Computed values

Compound	Case	Method	Remark	Result
gaseous SiH3(CF3)	name: (trifluoromethyl)silane	r2SCAN-D4//ωB97X-D3(BJ)	this method's mean absolute error is over its lab check's limit; the ion is at best metastable	electron affinity (adiabatic) -0.28 eV
gaseous SnMe2(NC4H8)	name: dimethyl(pyrrolidino)tin	ωB97M-V//ωB97X-D3(BJ)	not checked against measurements	electron affinity (adiabatic) 1.75 eV
gaseous HfF(NMe2)3	name: tris(dimethylamido)fluorohafnium	PBE0-D3(BJ)//ωB97X-D3(BJ)	not checked against measurements; the ion is at best metastable	electron affinity (adiabatic) -0.56 eV; vertical detachment energy of the anion 0.72 eV
gaseous CH3CH(CH2)NH2	-	ωB97M-V//ωB97X-D3(BJ)	not checked against measurements	electron affinity (adiabatic) 0.29 eV
gaseous ZnEt(NMe2)	name: (dimethylamido)(ethyl)zinc	PBE0-D3(BJ)//ωB97X-D3(BJ)	not checked against measurements; the ion is at best metastable	electron affinity (adiabatic) -0.21 eV; vertical detachment energy of the anion 0.67 eV
gaseous CF2CH2OH	-	ωB97M-V//ωB97X-D3(BJ)	not checked against measurements	electron affinity (adiabatic) 1.24 eV
gaseous SiH2FCl	name: chlorofluorosilane	B2GP-PLYP-D3(BJ)//ωB97X-D3(BJ)	the ion is at best metastable	electron affinity (adiabatic) -0.23 eV
gaseous H2SO4	name: sulfuric acid	ωB97M-V//ωB97X-D3(BJ)	not checked against measurements	adiabatic electron affinity (anion is a weakly bound complex of fragments) 1.79 eV; negative-ion vertical detachment energy (ion made up of loosely held fragments) 4.12 eV
gaseous SiMeCl2	name: dichloro(methyl)silicon	CCSD(T)//ωB97X-D3(BJ)	-	electron affinity (adiabatic) 2.22 eV
gaseous Me-amd	name: the neutral radical of the N,N'-dimethylacetamidinato ligand	ωB97M-V//ωB97X-D3(BJ)	-	electron affinity (adiabatic) 1.68 eV
gaseous InMe3(OMe2)	name: (dimethyl ether)trimethylindium	r2SCAN-D4//ωB97X-D3(BJ)	not checked against measurements; the ion is at best metastable; a dipole-bound anion wouldn't show in this basis	adiabatic electron affinity (anion is a weakly bound complex of fragments) 0.00 eV
gaseous B(NHMe)2	name: bis(methylamido)boron	ωB97M-V//ωB97X-D3(BJ)	not checked against measurements	electron affinity (adiabatic) 0.17 eV